We ran r²SCAN ΔSCF on r²SCAN+rVV10 geometries on a surface Hf atom (bonded to 6 O, and to O of the adsorbate; 3.2 Å below the adsorbate-free surface's top heavy atom; one of 3 alike) beside intact adsorbed Hf(OMe)4 on amorphous HfO2 surface at a coverage of 6.7 OH per nm² (coverage 0.84 per nm²) (remark: its lab check passed, but had no case like this; one small patch, and a learned potential made the glass; its calibration, in a metal, may not carry over; less sure for a transition metal in a compound) and found that its Hf 4f7/2 binding energy (referenced to the vacuum level of the adsorbate-free surface, calibrated to one measured line) is 20.75 eV.
When a Hf atom (in C9H17HfN2O3; bonded to 2 N and C, and to 2 O of the surface) of the adsorbed product of the step O-Hf(C5H5)(NMe2)2* + O3 → O-Hf(NMe2)2(C5H5O3)* (earlier: HfCp(NMe2)3 binds at O-H and loses NMe2 as HNMe2) on silanol-terminated SiO2 (α-cristobalite, (101) face) with 4.9 single ≡Si–OH sites per nm² (coverage 0.61 per nm²) is calculated with HSE06 ΔSCF on r²SCAN+rVV10 geometries (remark: its lab check passed, but had no case like this; its calibration, in a metal, may not carry over; the product may have lower forms; less sure for a transition metal in a compound), the Hf 4f7/2 binding energy (referenced to the vacuum level of the adsorbate-free surface, calibrated to one measured line) is 21.46 eV.